Computed values

compound  symmetry  case  functional  DOS within ~0.2 eV of E$_{F}$ [states/eV per atom]
monoclinic Mg$_{3}$PdZn  C2/m  (001) slab, film 11.3 angstroms in thickness  MS-B86bl  0.431